{"compound": "PtIrSc2", "space_group": "No. 65", "system": "neutral hydrogen at an interstitial site (H_i), cell size N_atoms = 32", "method": "HISS", "DOS within ~0.4 eV of EF [states/eV per atom]": 0.314}
{"compound": "MgAg3ZnGa", "space_group": "P21/m", "system": "(100) surface, 14.8 Å film", "method": "HISS", "calculated E_gap [eV]": 0.00}
{"compound": "VFrTe2(001) surface", "space_group": "No. 15", "system": "5.6-Å-thick slab", "method": "r2SCAN", "ionization energy [eV]": 4.63}
{"compound": "ordered Hf0.6Ti0.4Se2", "system": "indium-on-hafnium substitution (In_Hf) (site 2 of 2) in a sheet, 1 of 6 replaced", "method": "PBEsol", "E_vac − EF [eV]": 5.60}